Simulation summary

SiBiSe3 in R-3 by PET-OMAD-S+D3(BJ) (machine-learned potential) -> softest optical mode frequency at q = 0 (negative if unstable) 31.29 cm⁻¹
PdCuZn4 in C2/m by HSE06 -> cell volume per atom 14.0 A^3/atom
Ni2AgS4 in Fd-3m by SevenNet-0 (machine-learned potential) (remark: without LO-TO splitting) -> top zone-centre optical mode 454 cm⁻¹
ZnSb2SeSCl2 in Cm, on the lattice of HgSb2SeSCl2 by PBEsol -> 50th-percentile optical transition energy 2.927 eV
Mn2CoS2O4 in Cm, +1.6% uniaxial strain along [010], other dimensions held by HSE06 -> theoretical energy gap 0.00 eV
Cr3W6Ta2 in C2/m by PBEsol -> ΔH_f 0.06 eV per atom
Sc4AgNi2Zn in R-3m by WC (remark: doubtful: it includes the strain energy of another functional's geometry) -> ΔH_f -0.39 eV per atom
CdH2F4 in Fddd by vdW-DF2 -> ΔH_f -1.96 eV per atom